DFT results

[ωB97M(2) with measured sublimation enthalpies] reaction Mo(acac)3(g) + 9/4 Zn(C2H5)2(g) → Mo(s) + 9/4 Zn(g) + 9/4 CHCCCH(g) + 9/2 C2H4(g) + 6 CO(g) + 21/2 H2(g), acac: acetylacetonate (remark: the same calculation in ωB97M-V missed its lab check): heat of reaction at 298 K (ΔH) = 21.54 eV
[optB88-vdW//r²SCAN+rVV10] clean TiN(100), reaction Ru(C6H6)(chd) → Ru(chd)* + C6H6* (Ru(C6H6)(chd) = (benzene)(1,3-cyclohexadiene)ruthenium) at a full inhibitor layer of acetic acid (bound by AcOH → C2H3O2* + ½ H2; 5.6 per nm²), less one molecule per cell,, 1.78 nm² cell (remark: not checked against measurements; from a constrained structure, not a true saddle; its electronic state is in doubt): activation energy from the adsorbed state = 0.75 eV
[LAK] Ca5Ir in Pnma, no. 62, r2SCAN structure, axes c < a < b: G/A (ballistic) across (001) = 0.256 ×10¹⁵ S/m², G/A (ballistic) across (100) = 0.263 ×10¹⁵ S/m², G/A (ballistic) across (010) = 0.242 ×10¹⁵ S/m², G/A (ballistic) across (110) = 0.256 ×10¹⁵ S/m², G/A (ballistic) across (101) = 0.248 ×10¹⁵ S/m², G/A (ballistic) across (011) = 0.257 ×10¹⁵ S/m²
[r²SCAN+rVV10] P42/nmc HfO2 containing 3.12% uncompensated V_O per O site, clamped to the polar phase's (111) plane at 0% biaxial strain, in its own lowest orientation, Hf32O62 cell (remark: not checked against measurements): calculated band gap (counting any defect levels) = 1.41 eV